Compound	Symmetry	Case	Functional	H–Al nearest-neighbour bond length for charge +2 [Å]	Distance of the H atom from the lattice site, charge +2 [Å]	H–Al nearest-neighbour bond length for charge 0 [Å]	Distance of the H atom from the lattice site, charge 0 [Å]	H–Al nearest-neighbour bond length for charge -1 [Å]	Distance of the H atom from the lattice site, charge -1 [Å]
ordered In0.25Al0.75P	P-43m	H_{P} defect, chemically ordered alloy	DD-RSH-CAM	1.76	0.89	1.83	1.31	1.70	1.25